Crystal  Space group  Theory  Magnetic moment per atom [μB/atom]
ErCd  Pm-3m  DFT-LDA  1.16